Simulation summary

| Formula | Symmetry | System | Functional | Result |
|---|---|---|---|---|
| Cu2ScSi2 | I4/mmm, No. 139 | - | r2SCAN | modulus of rigidity (G) 75 GPa; elastic modulus 189 GPa |
| CuSbSe | Pmn2_1, No. 31 | (100) slab | r2SCAN+rVV10 | workfunction 4.8 eV |